Calculated properties

S2SeSn2Te (space group Cm, No. 8)
functional: r2SCAN meta-GGA
remark: doubtful: so small a gap may close between the k-points
calculated bandgap energy: 0.08 eV

CuNiS2Se2 (space group P2/m, No. 10)
functional: DFT (PBEsol)
formation energy per atom: -0.21 eV atom⁻¹